Calculated properties

Q: What does PBEsol at r2SCAN's lattice give for Al on Y's site next to Si on Y's site in cubic Y2O3 (Ia-3) (charge +1, C1 symmetry)?
A: The mean separation of the defect's silicon atom from 4 neighbouring oxygen atoms is 1.694 Å and the mean separation of the defect's aluminum atom from 2 neighbouring oxygen atoms is 1.858 Å.

Q: What does PBEsol at r2SCAN's lattice give for Si on Hf's site next to W on Hf's site in HfZrO4 (Pc) (polar orthorhombic phase, Hf and Zr in alternate (001) planes, charge +2, C1 symmetry)?
A: The average distance between the defect Si and its 4 neighbouring O atoms in a supercell of 96 lattice sites sampled at a single k-point is 1.677 Å.